Computed values

r2SCAN+rVV10//rev-vdW-DF2 gives an adlayer of dmap on Si-terminated NiSi2(111) (1.15 nm² cell, dmap: 1-dimethylamino-2-propoxide) (remark: not checked against measurements; the surface itself rearranges; a forced packing, past saturation) a mean energy of formation per adspecies at a surface density of 6.1 nm⁻², relative to CH4, H2O, NH3 and H2 gases of 5.37 eV. optB88-vdW//rev-vdW-DF2 gives an adlayer of atomic F on Cu(111) (0.9 nm² cell) an E_form per adsorbate (mean, 15.5 nm⁻², F2(g) reference) of -2.33 eV and an E_form per adsorbate (mean, 17.7 nm⁻², F2(g) reference) of -2.12 eV. optB88-vdW//rev-vdW-DF2 predicts that an adlayer of Cp on Si-terminated tetragonal MoSi2(112) (simulation cell of 1.65 nm² in the surface plane) (remark: not checked against measurements; the surface itself rearranges; a forced packing, past saturation) has a mean energy of formation per adsorbate from CH4(g) and H2(g) at 6.1 per nm² of 6.10 eV. rev-vdW-DF2 gives an adlayer of Cp on Mo/N-terminated β-Mo2N(001) (simulation cell of 1.62 nm² in the surface plane) (remark: not checked against measurements) a mean energy of formation per adsorbate from CH4(g) and H2(g) at 0.6 per nm² of 3.81 eV, a mean energy of formation per adsorbate from CH4(g) and H2(g) at 1.2 per nm² of 3.83 eV, a mean energy of formation per adsorbate from CH4(g) and H2(g) at 1.9 per nm² of 3.84 eV, a mean energy of formation per adsorbate from CH4(g) and H2(g) at 2.5 per nm² of 4.01 eV, a mean energy of formation per adsorbate from CH4(g) and H2(g) at 3.1 per nm² of 4.15 eV and a mean energy of formation per adsorbate from CH4(g) and H2(g) at 3.7 per nm² of 4.27 eV. rev-vdW-DF2 gives an adlayer of atomic Si on Si-terminated tetragonal WSi2(112) (1.24 nm² cell) (remark: not checked against measurements) a mean energy of formation per adsorbate from SiH4(g) and H2(g) at 0.8 per nm² of -0.16 eV, a mean energy of formation per adsorbate from SiH4(g) and H2(g) at 2.4 per nm² of -0.16 eV, a mean energy of formation per adsorbate from SiH4(g) and H2(g) at 4.8 per nm² of -0.19 eV and a mean energy of formation per adsorbate from SiH4(g) and H2(g) at 12.1 per nm² of -0.07 eV. rev-vdW-DF2 predicts that N(CH3)2 adsorbed on Ni-terminated δ-Ni2Si(100) (axes b < a < c) (simulation cell of 1.05 nm² in the surface plane) (remark: not checked against measurements; the surface itself rearranges; a forced packing, past saturation) has a ΔEf per adsorbate at θ = 7.6 nm⁻² (ref. CH4(g), NH3(g), H2(g)) of 2.53 eV. RPBE//rev-vdW-DF2 predicts that CH3C/Ru(0001) (simulation cell of 1.02 nm² in the surface plane) has a mean energy of formation per adsorbate from CH4(g) and H2(g) at 1.0 per nm² of 1.51 eV, a mean energy of formation per adsorbate from CH4(g) and H2(g) at 2.9 per nm² of 1.55 eV, a mean energy of formation per adsorbate from CH4(g) and H2(g) at 3.9 per nm² of 1.58 eV, a mean energy of formation per adsorbate from CH4(g) and H2(g) at 5.9 per nm² of 1.69 eV, a mean energy of formation per adsorbate from CH4(g) and H2(g) at 6.9 per nm² of 1.74 eV and a mean energy of formation per adsorbate from CH4(g) and H2(g) at 7.9 per nm² of 1.79 eV. RPBE//rev-vdW-DF2 gives Br overlayer of adatoms on Si-terminated Mo3Si(110) (simulation cell of 1.35 nm² in the surface plane) (remark: not checked against measurements; the surface itself rearranges; lies above a mixture of thinner and denser layers in rev-vdW-DF2) an E_form per adsorbate (mean, 9.6 nm⁻², Br2(g) reference) of -0.79 eV.